Calculated properties

Task: estimate the DFT (PBEsol) result for La3SnN (space group Pm-3m).
Answer: density of states within about 0.4 eV of the Fermi energy 0.668 states/eV per atom and highest zone-center phonon frequency of the computed cell 326.9 cm⁻¹

Task: estimate the DFT (PBEsol) result for MgIn2SnAs4 (space group No. 121).
Answer: formation energy -0.23 eV/atom

Q: What does DFT (PBEsol) give for ScInO3 (space group Pna21)?
A: The computed band gap is 2.68 eV.

Task: estimate the hybrid DFT (HSE06) result for Ti2VRh (space group No. 123).
Answer: volume 14.6 Å³ per atom

Q: What does DFT (PBEsol) give for AgSbSe (space group No. 31)?
A: The lowest zone-center optical phonon frequency (negative if imaginary) is 34.32 cm⁻¹.

Task: estimate the PET-OMAD-S+D3(BJ) (machine-learned potential) result for Sn3SeS5 (space group No. 146) (uniaxially strained by -2.25% along [11-20]) (remark: without LO-TO splitting).
Answer: highest-frequency Γ mode without LO–TO splitting 332 cm⁻¹

Q: What does r²SCAN+rVV10 give for NbFePt2 (space group P4/mmm)?
A: The computed band gap is 0.00 eV.

Q: What does DFT (r2SCAN) give for Si5GeS12 (space group No. 5)?
A: The volume is 25.9 Å³ per atom.

Q: What does hybrid DFT (HSE06) give for In2GeO (space group No. 166)?
A: The computed band gap is 0.00 eV.

Task: estimate the DFT (PBEsol) result for BaClBr (space group No. 166) (remark: without LO-TO splitting).
Answer: highest-frequency Γ mode without LO–TO splitting 157 cm⁻¹

Task: estimate the evGW@r²SCAN result for ScSeCl (space group No. 216).
Answer: computed band gap 3.33 eV

Task: estimate the mBEEF result for rock-salt NbC (space group Fm-3m).
Answer: density of states within about 0.4 eV of the Fermi energy 0.347 states/eV per atom

Task: estimate the LC-ωPBE result for CaZrN2 (space group R-3m) (at 1.5 GPa).
Answer: computed band gap 6.29 eV

Task: estimate the PET-OMat-S (machine-learned potential) result for SrHfNb2O8 (space group No. 164).
Answer: volume 17.6 Å³ per atom

Q: What does DFT (PBEsol) give for hafnium monosulfide (space group No. 109) ((001) in-plane biaxial strain of -3%)?
A: The volume is 16.0 Å³ per atom.

Task: estimate the DD-r²SCANH result for Ba2MgP2 (space group Cmc21).
Answer: computed smallest valence-to-conduction band gap at the same k-point 2.106 eV

Task: estimate the r²SCAN+SOC result for γ'-molybdenum monocarbide (under an applied pressure of 4 GPa).
Answer: volume 10.3 Å³ per atom

Task: estimate the GFN1-xTB (tight binding) result for Sn5Ge2Si3 (space group R3m) (at 2 GPa).
Answer: volume 26.6 Å³ per atom

Task: estimate the MACE-MPA-0 (machine-learned potential) result for SrAuSi (space group No. 194).
Answer: lowest zone-center optical phonon frequency (negative if imaginary) 51.83 cm⁻¹

Task: estimate the DFT (PBEsol) result for bismite (bismuth trioxide) ((001) biaxial strain, ε_∥ = +1.6%, ε_⊥ = 0).
Answer: lowest zone-center optical phonon frequency (negative if imaginary) 39.00 cm⁻¹, ε_∞ (isotropic average) 6.684 and long-wavelength index of refraction (isotropic average) 2.585
In experiments on unstrained Bi2O3 (α (bismite), P21/c), the refractive index is 2.42 (at 589 nm).

Q: What does PET-OMAD-S+D3(BJ) (machine-learned potential) give for K2CdSnS4 (space group No. 5) (remark: without LO-TO splitting)?
A: The highest-frequency Γ mode without LO–TO splitting is 357 cm⁻¹.

Task: estimate the HSEsol result for CdAlSiN3 (space group No. 4) ((100) in-plane biaxial strain of -3%) (remark: without LO-TO splitting).
Answer: highest-frequency Γ mode without LO–TO splitting 964 cm⁻¹

Q: What does DFT (PBEsol) give for In2PSb (space group No. 31)?
A: The K_0 is 52 GPa.

Task: estimate the DFT (LDA) result for InGaMgO4 (space group No. 74).
Answer: formation energy -2.20 eV/atom